- K2HgTe (Fm-3m): PBEsol electron effective mass m* 0.32 m₀
- Al2S2IBr (Cm): r²SCAN+D3(BJ) (remark: doubtful) electron effective mass m* 0.56 m₀
- MgCdHg2S4 (No. 8): LDA electron effective mass m* 0.05 m₀
- BeAgAuGeS4 (No. 82): PBEsol (remark: doubtful: the gap is so narrow that the bands may be inverted) electron effective mass m* 0.10 m₀
- SnGeSi4 (I-4m2): r²SCAN electron effective mass m* 0.27 m₀
- Ag4Au4Se3S (No. 8): r²SCAN electron effective mass m* 0.16 m₀
- Mg3Sn2Se5 (No. 166): r²SCAN electron effective mass m* 0.27 m₀
- Pb5Hg2S6Se (No. 44): r²SCAN electron effective mass m* 0.74 m₀